First-principles data

- hydrogenated amorphous silicon carbonitride (SiCN:H) with 39% H (modelled as Si36N22C28H54), reaction Si-N + H2O → Si-OH + H-N of one molecule with one Si-N bond, at one 1.77 Å bond picked as typical, with the attacked Si bonded to 1 N and 3 C, and the leaving N to 3 Si at angles of 113° and 119° to the bond: PBE0-D3(BJ) on r2SCAN+rVV10 geometries (remark: the glass is a bond-switching model) theoretical HOMO–LUMO gap at Γ of the initial molecule-free cell 5.49 eV, theoretical Γ-point electronic gap of the cell in the initial state (molecule in place, not yet reacted) 5.49 eV, theoretical zone-centre energy gap of the cell at the reaction's saddle point 5.47 eV, theoretical Γ-point band gap of the product supercell 5.53 eV